DFT results

Compound, Symmetry, Functional, Formation energy per atom [eV/atom]
tetragonal TiTaNb, "I4mm, tetragonal", AM05, 0.05
Pb3SeTe2, Immm, DFT (PBEsol), -0.42